DFT results

tetragonal Hf2TaAl in P4/mmm by DFT (PBEsol) -> elastic Debye temperature 264.2 K
orthorhombic HfSn3Zr4C2 in Fmmm by DFT (PBEsol) -> elastic Debye temperature 235.4 K
SrAg2Cu in R3m by DFT (PBEsol) -> elastic Debye temperature 203.6 K
monoclinic Cs2KCdF6 in C2/m by DFT (r2SCAN) (remark: doubtful) -> elastic Debye temperature 225.2 K
tetragonal AuNi2Zn in I-4m2 by DFT (PBEsol) -> elastic Debye temperature 307.1 K
Mg2CdZnS4 in R3m by DFT (PBEsol) -> elastic Debye temperature 415.4 K
monoclinic In2GaAsP2 in Cm by DFT (PBEsol) -> elastic Debye temperature 240.5 K
tetragonal Cd4SSe2Te in P-4m2 by PBEsol+D3(BJ)-ATM -> elastic Debye temperature 176.8 K
rhombohedral GaAlS3 in R3c by DFT (r2SCAN) -> elastic Debye temperature 457.7 K
trigonal NaLiBe2P2 in P-3m1 by DFT (r2SCAN) -> elastic Debye temperature 626.4 K
monoclinic AlNbO4 by DFT (r2SCAN) -> elastic Debye temperature 642.9 K
Pt2CdCu in P4mm by DFT (PBEsol) -> elastic Debye temperature 266.1 K
orthorhombic AlB4N5 in Imm2 by PET-OMat-S (machine-learned potential) -> elastic Debye temperature 1493 K
PtAu3 in P4/mmm by DFT (r2SCAN) -> elastic Debye temperature 150.5 K
orthorhombic Ir2In2B in Immm by DFT (PBEsol) -> elastic Debye temperature 307.8 K
trigonal Ca2MgSe3 in P-3m1 by DFT (r2SCAN) -> elastic Debye temperature 346.8 K
orthorhombic Ca2SnTe3 in Immm by DFT (PBEsol) -> elastic Debye temperature 227.8 K
orthorhombic MgSO4 in Cmcm by DFT (PBEsol) -> elastic Debye temperature 614.2 K
LaYSc2Au4In4 in C2/m by DFT (PBEsol) -> elastic Debye temperature 211.3 K
hexagonal LaInS2 in P6_3/mmc by DFT (PBEsol) -> elastic Debye temperature 215.2 K
Ba2Pd3 in Immm by DFT (r2SCAN) -> elastic Debye temperature 178.8 K
monoclinic CaSnP2O8 in C2/m by DFT (PBEsol) -> elastic Debye temperature 508.3 K
orthorhombic TiPt5 in Cmmm by DFT (PBEsol) -> elastic Debye temperature 318.4 K
monoclinic Y4GaPS2 in P2/m by DFT (PBEsol) -> elastic Debye temperature 375.4 K